First-principles data

[r²SCAN molecular dynamics] a-SiO2 with surface Si–CH3 groups (4.1 nm⁻²), one impact of a neutral 15 eV Ar atom, incident along the normal, aimed at a point 0.1 Å from the middle of the widest gap between the top atoms, on a line that passes 1.83 Å from O 1.7 Å below the top and 1.53 Å from O 2.5 Å below the top, slab at 0 K, depths below the host's highest atom, negative above it (remark: the total energy wasn't well conserved; one trajectory, not a mean; a learned potential made the glass): total kinetic energy of the slab atoms after 52.3 fs = 2.43 eV, total kinetic energy of the slab atoms after 56.8 fs = 3.12 eV, total kinetic energy of the slab atoms after 107.8 fs = 4.43 eV, total kinetic energy of the slab atoms after 175.3 fs = 5.74 eV, total kinetic energy of the slab atoms after 296.8 fs = 4.46 eV, total kinetic energy of the slab atoms after 392.8 fs = 3.58 eV
[r²SCAN molecular dynamics] Si(100)-(2×1), with one Cl on each dimer atom, one impact of a neutral 75 eV Ar atom, incident along the normal, aimed at a point 0.1 Å from the highest atom, which is Cl, on a line that passes 0.10 Å from Cl 1.9 Å above the top and 0.67 Å from Si at the top, slab at 0 K, depths below the host's highest atom, negative above it (remark: one trajectory, not a mean): total kinetic energy of the slab atoms after 404.2 fs = 12.22 eV, total kinetic energy of the slab atoms after 488.2 fs = 13.11 eV
[r²SCAN molecular dynamics] bare GaN(10-10), one impact of a neutral 15 eV Ar atom, incident along the normal, on a line that passes 1.79 Å from N at the top and 1.80 Å from Ga 0.3 Å below the top, slab at 0 K, depths below the host's highest atom, negative above it (remark: one trajectory, not a mean): total kinetic energy of the slab atoms after 1.3 fs = 0.00 eV, total kinetic energy of the slab atoms after 8.9 fs = 0.00 eV, total kinetic energy of the slab atoms after 16.5 fs = 0.01 eV, total kinetic energy of the slab atoms after 24.2 fs = 0.11 eV, total kinetic energy of the slab atoms after 34.2 fs = 1.04 eV, total kinetic energy of the slab atoms after 38.1 fs = 1.83 eV
[r²SCAN molecular dynamics] Mo(110), with half a layer of O in threefold hollows (2×1), one impact of a neutral 15 eV Ar atom, incident along the normal, aimed at a point 0.1 Å from the highest Mo atom, on a line that passes 1.77 Å from O 1.1 Å above the top and 1.78 Å from O 1.1 Å above the top, slab at 0 K, depths below the host's highest atom, negative above it (remark: one trajectory, not a mean): total kinetic energy of the slab atoms after 1.3 fs = 0.00 eV, total kinetic energy of the slab atoms after 8.9 fs = 0.00 eV, total kinetic energy of the slab atoms after 16.6 fs = 0.01 eV, total kinetic energy of the slab atoms after 24.7 fs = 0.25 eV, total kinetic energy of the slab atoms after 36.3 fs = 2.86 eV, total kinetic energy of the slab atoms after 51.4 fs = 6.33 eV